Simulation summary

crystal & space group & case & measured & functional & remark & result \\
\hline
tetragonal TlAg₂AlS₄ & I-4 & Vac_{Ag} (q = 0) & - & r²SCAN+rVV10 & - & change of the net moment by a vacancy 0.00 μB \\
Na2Ra2BaHgAs2S2 & P-3m1 & - & - & r2SCAN meta-GGA & - & density 5.30 g/cm³; energy above competing phases 21 meV/atom; cohesive energy 3.26 eV/atom \\
monoclinic Cd₂GaAlAs₂S₂ & P2₁ & - & - & r2SCAN meta-GGA & - & shear modulus 29 GPa; Young's modulus 76 GPa \\
orthorhombic germanium dioxide & Pbcn & - & GeO2 (rutile, P42/mnm): density 6.2777 g/cm³ (298 K, X-ray density); GeO2 (tetragonal, P42/mnm): cohesive energy 4.9919 eV per atom (0 K) & r2SCAN meta-GGA & - & density 6.27 g/cm³; energy above competing phases 19 meV/atom; cohesive energy 4.99 eV/atom \\
rhombohedral TiWC₂ & R3m & - & - & r2SCAN meta-GGA & - & shear modulus 233 GPa; Young's modulus 565 GPa \\
tetragonal CaCu₂SiSe₄ & I-42m & - & - & HSE06 hybrid DFT & - & theoretical band gap 2.38 eV \\
(1 0 1)-oriented defect chalcopyrite zinc indium selenide surface & - & - & - & r²SCAN+rVV10 & may be polar & surface energy 0.58 J/m2 \\
monoclinic Fe₅CoGe₆ & P2/m & - & - & r2SCAN meta-GGA & - & theoretical band gap 0.00 eV \\
orthorhombic TaNbIr & Cmm2 & - & - & r2SCAN meta-GGA & - & shear modulus 122 GPa; Young's modulus 316 GPa \\
monoclinic LaAl₃O₆ & C2/c & - & - & HSE06 (on a learned potential's structures, which DFT didn't relax again where its forces were small, with any size correction from that potential's own relaxations, and in HSE06's lattice) & - & migration barrier for interstitial Cu along the easiest path, by HSE06 0.82 eV \\
Mn2O2(SeO3) & P-1 & - & - & r²SCAN+U+rVV10 & - & largest atomic moment 3.28 μB; magnetisation 0.00 T; lead of parallel spins over the best other order -13 meV per magnetic atom \\
trigonal NaNb₁₂C₉S₆ & P-31m & - & - & r2SCAN meta-GGA & - & bulk modulus 94 GPa \\